formula  symmetry  theory  remark  enthalpy of mixing ΔH_mix from the P-3m1 end members PtAgBi2 and PtCuBi2 [meV atom⁻¹]
Bi8Ag3CuPt4  #164  optB88-vdW  doubtful: it includes the strain energy of another functional's geometry  9.399